| Formula | Symmetry | System | Functional | Remark | Result |
|---|---|---|---|---|---|
| Pt2S2SeTe | Cm, monoclinic | Cr_Pt center (next to 1 S, 2 Se and 3 Te), 1 in 12 | rVV10 | - | density of states N(E) averaged over approximately EF ± 0.4 eV 0.235 states/eV per atom; near-EF spin polarization 6.64 %; total magnetization of the cell 2.894 μB; largest single-site spin moment (m_max) 2.719 μB |
| Mo2NbO10V | P4mm, tetragonal | - | LDA | - | density of states N(E) averaged over approximately EF ± 0.4 eV 0.299 states/eV per atom; near-EF spin polarization -0.83 %; largest single-site spin moment (m_max) 0.443 μB |
| GaNb4Sb2 | I4/mcm, tetragonal | - | r2SCAN | - | density of states N(E) averaged over approximately EF ± 0.4 eV 0.433 states/eV per atom |
| AsInPd3 | P1, triclinic | Ge_In center (site 1 of 2), 1 in 6 | SOGGA | - | density of states N(E) averaged over approximately EF ± 0.4 eV 0.389 states/eV per atom |
| TaRhAl2 | P4/mmm | - | vdW-DF2 | - | density of states N(E) averaged over approximately EF ± 0.4 eV 0.344 states/eV per atom |
| TiPt4Se5Te5 | P3m1 | Br substituting for Te (site 2 of 5), 1 in 15 | LDA | - | density of states N(E) averaged over approximately EF ± 0.4 eV 0.433 states/eV per atom; total magnetization of the cell 0.007 μB; largest single-site spin moment (m_max) 0.001 μB |
| Pt2Si | I4/mmm | - | HSEsol | - | density of states N(E) averaged over approximately EF ± 0.4 eV 0.201 states/eV per atom |
| C2MoSi | R3m, rhombohedral | - | r2SCAN | - | density of states N(E) averaged over approximately EF ± 0.4 eV 0.386 states/eV per atom |
| Y2Ni4Ga3Si | P-4m2 | - | r2SCAN | - | density of states N(E) averaged over approximately EF ± 0.4 eV 0.590 states/eV per atom |
| Ag8ScZn4 | C2/m, monoclinic | - | r²SCAN+rVV10+SOC | - | density of states N(E) averaged over approximately EF ± 0.4 eV 0.415 states/eV per atom |
| CeNi2P2 | I4/mmm, tetragonal | V_Ce^× center, 25-atom cell | HSEsol | doubtful: the average over energy may be far from the value at the Fermi level itself, and can even change the other way | density of states N(E) averaged over approximately EF ± 0.4 eV 0.390 states/eV per atom |
| In2S | R-3m, rhombohedral | - | optB88-vdW | - | density of states N(E) averaged over approximately EF ± 0.4 eV 0.338 states/eV per atom |
| Nb3Au2 | I4/mmm | Ag substituting for Au, 1 in 10 | r²SCAN+SOC | - | density of states N(E) averaged over approximately EF ± 0.4 eV 0.627 states/eV per atom |
| Al6Ni | R-3, rhombohedral | - | r2SCAN | - | density of states N(E) averaged over approximately EF ± 0.4 eV 0.374 states/eV per atom |
| LaRhSi | P213 | Ge substituting for Si, 1 in 8 | r²SCAN+SOC | - | density of states N(E) averaged over approximately EF ± 0.4 eV 0.415 states/eV per atom |
| MoTe8TiW2 | P-6m2, hexagonal | - | HSE12s | - | density of states N(E) averaged over approximately EF ± 0.4 eV 0.126 states/eV per atom |